Calculated properties

r2SCAN on HSE06 geometries run on low quartz (SiO₂), Si-site vacancy neighboring a C-on-Si substitution, charge -3, spin 1/2, about C1 symmetry, nucleus: O with 2 Si at 1.59 to 1.64 Å, 4.84 Å from the atom with the most spin (remark: HSE06, which gave the structure, may spread the hole too far) finished: e²qQ/h for ¹⁷O = -5.24 MHz, net spin within the atom's Voronoi cell = 0.018 electrons